{"compound": "orthorhombic Ba2SiO4", "space_group": "Pnma", "observed": "formation enthalpy = -3.3644 eV/atom (orthorhombic, 298 K)", "method": "LDA", "remark": "doubtful: it includes the strain energy of another functional's geometry", "formation energy [eV per atom]": -3.38}
{"compound": "Mg2PdAg", "space_group": "Fm-3m", "method": "HSE06", "remark": "doubtful: it includes the strain energy of another functional's geometry", "formation energy [eV per atom]": -0.53}